formula; space group; system; experiment; theory; remark; result
Mn2PtPdNi2; P4/mmm; -; -; GGA-PBEsol; doubtful; "magnetocrystalline anisotropy energy (MAE, easy axis positive) 0.145 meV atom⁻¹; magneto-crystalline anisotropy energy (MAE) per volume (positive values favour an easy axis) 1.797 MJ/m³"
MnPt3Ni4; P4/mmm; +1% biaxial strain in the (001) plane; -; DFT-LDA; "not the ground state; doubtful"; "magnetocrystalline anisotropy energy (MAE, easy axis positive) 0.171 meV atom⁻¹; magneto-crystalline anisotropy energy (MAE) per volume (positive values favour an easy axis) 2.257 MJ/m³; element-resolved orbital moment for the most magnetic element 0.009 μ_B; total energy per atom referenced to zero strain 5.561 meV atom⁻¹; direction-averaged in-plane stress σ_ip (positive for tension) 1.102 GPa"
FePt2Mn; Pmmm; -; -; rVV10; not the ground state; "magnetocrystalline anisotropy energy (MAE, easy axis positive) -1.156 meV atom⁻¹; magneto-crystalline anisotropy energy (MAE) per volume (positive values favour an easy axis) -12.53 MJ/m³; element-resolved orbital moment for the most magnetic element 0.027 μ_B; ν (Hill average) 0.326; speed of sound (longitudinal, polycrystalline) 4.253 km/s; transverse wave speed c_T in a polycrystalline solid 2.160 km/s"
ScMnPt2; P4/mmm; -3.6% biaxial strain in the (001) plane, other dimensions held; -; WC; doubtful; "magnetocrystalline anisotropy energy (MAE, easy axis positive) 0.507 meV atom⁻¹; magneto-crystalline anisotropy energy (MAE) per volume (positive values favour an easy axis) 5.647 MJ/m³"
Ir3Co; I4/mmm; +2% uniaxial strain along [001], other dimensions held; -; DFT-LDA; doubtful; "magnetocrystalline anisotropy energy (MAE, easy axis positive) -0.101 meV atom⁻¹; magneto-crystalline anisotropy energy (MAE) per volume (positive values favour an easy axis) -1.225 MJ/m³; element-resolved orbital moment for the most magnetic element 0.000 μ_B; total energy per atom referenced to zero strain 9.832 meV atom⁻¹; longitudinal stress in uniaxial tension (+) or compression (−) 11.38 GPa"
Co2NiPt3; P3m1; -; -; GGA-PBEsol; doubtful; "magnetocrystalline anisotropy energy (MAE, easy axis positive) 0.485 meV atom⁻¹; magneto-crystalline anisotropy energy (MAE) per volume (positive values favour an easy axis) 5.936 MJ/m³"
MnFe4Co2Pt; I4/mmm; on the lattice of MnFe4Co2Ni; -; GGA-PBEsol; doubtful; "magnetocrystalline anisotropy energy (MAE, easy axis positive) -0.005 meV atom⁻¹; magneto-crystalline anisotropy energy (MAE) per volume (positive values favour an easy axis) -0.074 MJ/m³"
CoCu3; Cmmm; -; -; GGA-PBEsol; doubtful; "magnetocrystalline anisotropy energy (MAE, easy axis positive) 0.062 meV atom⁻¹; magneto-crystalline anisotropy energy (MAE) per volume (positive values favour an easy axis) 0.895 MJ/m³"
CoPt6Sn; P4/mmm; +2% biaxial strain in the (001) plane; -; GGA-PBEsol; doubtful; "magnetocrystalline anisotropy energy (MAE, easy axis positive) -0.044 meV atom⁻¹; magneto-crystalline anisotropy energy (MAE) per volume (positive values favour an easy axis) -0.456 MJ/m³"
FePt2Zn; P4/mmm; +2.4% biaxial strain in the (001) plane, other dimensions held; -; GGA-PBEsol; doubtful; "magnetocrystalline anisotropy energy (MAE, easy axis positive) -0.091 meV atom⁻¹; magneto-crystalline anisotropy energy (MAE) per volume (positive values favour an easy axis) -1.008 MJ/m³"
CoNi; Pmma; at 5 GPa; "Co0.5Ni0.5 (alloy, Fm-3m) at ambient pressure: magnetic anisotropy constant -0.0108 MJ/m³ (293 K, K1; composition in %)"; DFT-LDA; doubtful; "magnetocrystalline anisotropy energy (MAE, easy axis positive) -0.006 meV atom⁻¹; magneto-crystalline anisotropy energy (MAE) per volume (positive values favour an easy axis) -0.101 MJ/m³"
TiMnIrPt; Pmmm; -; -; GGA-PBEsol; doubtful; "magnetocrystalline anisotropy energy (MAE, easy axis positive) -0.217 meV atom⁻¹; magneto-crystalline anisotropy energy (MAE) per volume (positive values favour an easy axis) -2.517 MJ/m³"
Hf2FeIr; P4/mmm; -; -; GGA-PBEsol; doubtful; magnetocrystalline anisotropy energy (MAE, easy axis positive) -0.019 meV atom⁻¹
CrIr5As; P4/mmm; -; -; GGA-PBEsol; doubtful; magnetocrystalline anisotropy energy (MAE, easy axis positive) -0.289 meV atom⁻¹
Mn2FePb3; Cmmm; on the lattice of Mn2FeSn3; -; GGA-PBEsol; doubtful; "magnetocrystalline anisotropy energy (MAE, easy axis positive) 0.502 meV atom⁻¹; magneto-crystalline anisotropy energy (MAE) per volume (positive values favour an easy axis) 4.574 MJ/m³"
Co2PtNi3; P3m1; -1.2% biaxial strain in the (0001) plane; -; GGA-PBEsol; doubtful; "magnetocrystalline anisotropy energy (MAE, easy axis positive) 0.237 meV atom⁻¹; magneto-crystalline anisotropy energy (MAE) per volume (positive values favour an easy axis) 3.376 MJ/m³"
MnRu2Al3; P4/mmm; on the lattice of MnFe2Al3; -; GGA-PBEsol; doubtful; "magnetocrystalline anisotropy energy (MAE, easy axis positive) -0.006 meV atom⁻¹; magneto-crystalline anisotropy energy (MAE) per volume (positive values favour an easy axis) -0.084 MJ/m³"
Co2Pt; P-3m1; -1% biaxial strain in the (0001) plane; -; GGA-PBEsol; doubtful; "magnetocrystalline anisotropy energy (MAE, easy axis positive) 0.220 meV atom⁻¹; magneto-crystalline anisotropy energy (MAE) per volume (positive values favour an easy axis) 2.902 MJ/m³; total energy per atom referenced to zero strain 4.158 meV atom⁻¹"
Fe4IrCoSi2; P-4m2; -; -; DFT-LDA; doubtful; "magnetocrystalline anisotropy energy (MAE, easy axis positive) -0.091 meV atom⁻¹; magneto-crystalline anisotropy energy (MAE) per volume (positive values favour an easy axis) -1.337 MJ/m³"
TaIrCo4; F-43m; -0.75% biaxial strain in the (001) plane; -; DFT-LDA; doubtful; "magnetocrystalline anisotropy energy (MAE, easy axis positive) -0.006 meV atom⁻¹; magneto-crystalline anisotropy energy (MAE) per volume (positive values favour an easy axis) -0.089 MJ/m³; element-resolved orbital moment for the most magnetic element 0.038 μ_B; total energy per atom referenced to zero strain 1.893 meV atom⁻¹; direction-averaged in-plane stress σ_ip (positive for tension) -3.754 GPa"
SrMnPb; P4/nmm; -; -; DFT-LDA; "not the ground state; doubtful"; "magnetocrystalline anisotropy energy (MAE, easy axis positive) 0.557 meV atom⁻¹; magneto-crystalline anisotropy energy (MAE) per volume (positive values favour an easy axis) 3.407 MJ/m³"
RuIrCo; P3m1; at 12 GPa; -; BEEF-vdW; doubtful; "magnetocrystalline anisotropy energy (MAE, easy axis positive) 0.435 meV atom⁻¹; magneto-crystalline anisotropy energy (MAE) per volume (positive values favour an easy axis) 5.428 MJ/m³; element-resolved orbital moment for the most magnetic element 0.094 μ_B"
Fe4PtPdNi2; Cmmm; -; -; DFT-LDA; doubtful; "magnetocrystalline anisotropy energy (MAE, easy axis positive) -0.063 meV atom⁻¹; magneto-crystalline anisotropy energy (MAE) per volume (positive values favour an easy axis) -0.860 MJ/m³"
CaCoSb2; P4/nmm; at 2 GPa; -; GGA-PBEsol; doubtful: the k-mesh, or the interpolation on it, may be too coarse; "magnetocrystalline anisotropy energy (MAE, easy axis positive) 0.006 meV atom⁻¹; magneto-crystalline anisotropy energy (MAE) per volume (positive values favour an easy axis) 0.045 MJ/m³"